First-principles data

r2SCAN run on Si (space group Fd-3m), Sn on Si's site at the perfect screw dislocation, Burgers vector 1/2⟨110⟩, line along ⟨110⟩, core structure: glide set, reconstructed with a double period, one defect per 15.4 Å of line finished: nearest-neighbour distance of Sn in the bulk, charge state 0 = 2.53 Å, q_Löwdin(Sn), bulk, defect charge 0 = 0.17 e, V_rel in bulk (charge state 0) = 11.8 Å3
r2SCAN run on GaN (space group P63mc), Sn substituting for Ga at a c-type threading screw dislocation (TSD), Burgers vector [0001], line along [0001], lowest core structure found, one defect per 10.4 Å of line finished: nearest-neighbour distance of Sn in the bulk, charge state +1 = 2.04 Å, q_Löwdin(Sn), bulk, defect charge +1 = 1.46 e
r2SCAN run on Ge (space group Fd-3m), Sn on Ge's site at the 30° Shockley partial, Burgers vector 1/6⟨112⟩, line along ⟨110⟩, glide plane (111), core structure: glide set, with its core atoms paired along the line, one defect per 16.1 Å of line finished: d_NN(Sn) at the dislocation core, q = 0 = 2.58 Å, net atomic charge of Sn at the dislocation core from Löwdin population analysis, charge state 0 = 0.26 e, distance of the lowest-energy site from the dislocation core centre, charge state 0 = 3.3 Å, excess Voronoi volume, in the undecorated dislocation core, of the lowest-energy site for defect charge 0 = 5.8 %
r2SCAN run on single Sn atom inserted into an amorphous SiCN:H network with 39 at.% H, charge +2, mean over cells' lowest sites (remark: this method missed its lab check; the glass is a bond-switching model) finished: shortest Sn–X distance (X = any atom) = 2.29 Å